## reaction MoO2Br2(g) + 3/2 N2H4(g) → Mo(s) + 3/2 N2(g) + 2 HBr(g) + 2 H2O(g)
rev-vdW-DF2 results
remark: this method missed its lab check, putting depositions too far uphill
reaction energy (electronic): 0.31 eV
reaction free energy ΔG(T = 200 °C, p_i = 1 bar for each gas): -2.00 eV
reaction free energy ΔG(T = 300 °C, p_i = 1 bar for each gas): -2.41 eV
reaction free energy ΔG(T = 400 °C, p_i = 1 bar for each gas): -2.81 eV

## the reaction Rh(Me-amd)(CO)2(g) + NH3(g) → Rh(s) + 3 HCN(g) + 2 CO(g) + 5/2 H2(g) + CH4(g), Me-amd: N,N'-dimethylacetamidinate
RPBE//rev-vdW-DF2 results
remark: this method missed its lab check, putting depositions too far uphill
reaction energy (electronic): 5.22 eV
reaction free energy ΔG(T = 200 °C, p_i = 1 bar for each gas): 0.04 eV
reaction free energy ΔG(T = 300 °C, p_i = 1 bar for each gas): -0.85 eV
reaction free energy ΔG(T = 400 °C, p_i = 1 bar for each gas): -1.74 eV